Calculated properties

compound; space group; theory; remark; mixing energy relative to PtPdV6Si4 and PtPdV6Ge4 in the Pm structure [meV per atom]
Ge3PdPtSiV6; Pm, no. 6; HSE06; doubtful: it includes the strain energy of another functional's geometry; 1.556